DFT results

Compound & Space group & System & Theory & Remark & Result & measured \\
\hline
calcium ferrite-type CaAl2O4 & Pnma & (100) surface & DFT (r2SCAN) & - & ionisation energy 3.37 eV & - \\
ScZrOs2 & Fm-3m & (110) surface & DFT (r2SCAN) & - & surface energy per unit area 2.53 J m-2 & - \\
zinc-blende aluminum arsenide & No. 216 & - & hybrid DFT (HSE06) & - & calculated band gap E$_g$ 2.08 eV & band gap 2.16 eV (approximate) \\
Zr$_2$As & No. 139 & - & r2SCAN+rVV10 & - & bulk modulus B$_0$ 132 GPa & - \\
hafnium pyroarsenate (HfAs$_2$O$_7$) & No. 5 & - & DFT (r2SCAN) & - & shear modulus of elasticity 47 GPa; Young's modulus E 121 GPa & - \\
Ta$_2$LaNaO$_7$ & No. 91 & - & DFT (r2SCAN) & - & shear modulus of elasticity 100 GPa; Young's modulus E 248 GPa & - \\
Nb$_5$HfC$_6$ & No. 12 & - & DFT (r2SCAN) & - & crystal density 8.66 g/cm3; energy relative to competing phases 4 meV atom⁻¹; cohesive energy per atom 7.74 eV atom⁻¹; Fermi-level density of states 0.33 per eV per atom & - \\
O3-TiNaO$_2$ & No. 166 & - & DFT-LDA & - & crystal density 4.30 g/cm3; energy relative to competing phases -11 meV atom⁻¹; Fermi-level density of states 0.43 per eV per atom & - \\
SrAg2GeSe4 & I222 & - & r2SCAN+rVV10 & - & magnetization M 0.00 Bohr magnetons per atom & - \\
Er$_3$SiSe$_2$ & No. 71 & - & DFT (r2SCAN) & - & shear modulus of elasticity 55 GPa; Young's modulus E 134 GPa & - \\
HgCdAs4 & Pc & - & r2SCAN+rVV10 & - & bulk modulus B$_0$ 52 GPa & - \\
TaNbC2 & P63/mmc & no spin & DFT (r2SCAN) & - & mean atomic volume 11.1 Å3/atom & - \\
SbAs$_3$Se$_6$ & No. 11 & - & r2SCAN+rVV10 & - & E$_{form}$ -0.15 eV atom⁻¹ & - \\
AlLi$_{13}$Si$_2$Te$_4$ & No. 115 & - & r2SCAN+rVV10 & - & crystal density 2.95 g/cm3; energy relative to competing phases 28 meV atom⁻¹; cohesive energy per atom 3.02 eV atom⁻¹ & - \\
Rh$_2$Er$_3$Ge$_3$ & No. 63 & - & DFT (r2SCAN) & 4f levels left out & calculated band gap E$_g$ 0.00 eV & - \\
RhAsSe & No. 198 & - & DFT (r2SCAN) & - & ε$_∞$ (r2SCAN) 18.76 & - \\